Crystal  Symmetry  System  Method  Remark  Result
Mo(NtBu)2(NMe2)2 adsorbed on bare TiN(100)  -  coverage 0.56 per nm², intact  r2SCAN+rVV10  -  net Bader charge on the adsorbate -1.48 e; work function change on adsorption -0.15 eV
Ar + Cd system (two neutral atoms in free space)  -  lowest electronic state found, relative to the separate atoms  scalar-relativistic LDA  not checked against measurements  interaction energy (0.25 Å apart) 9051.7 eV; interaction energy (0.3 Å apart) 6042.2 eV; interaction energy (0.35 Å apart) 4124.5 eV; interaction energy (0.4 Å apart) 2883.5 eV; interaction energy (0.5 Å apart) 1547.7 eV; interaction energy (0.6 Å apart) 908.7 eV
aluminum cluster (n = 3) on a monolayer WS₂ support  -  unreacted with the surface  rev-vdW-DF2  the same calculation in r2SCAN+rVV10 missed its lab check; the program warned about an electronic state  energy of the heaped or upright form less the flat-lying form 0.28 eV
IrTiGe  Pnma  r2SCAN structure, axes b < a < c  LAK  -  product ρλ of resistivity and mean free path (constant mean free path, along a) 23.0 ×10⁻¹⁶ Ω m²; product ρλ of resistivity and mean free path (constant mean free path, along b) 18.9 ×10⁻¹⁶ Ω m²; product ρλ of resistivity and mean free path (constant mean free path, along c) 12.7 ×10⁻¹⁶ Ω m²; product ρλ of resistivity and mean free path (constant mean free path, from the conductivity's mean over directions) 17.1 ×10⁻¹⁶ Ω m²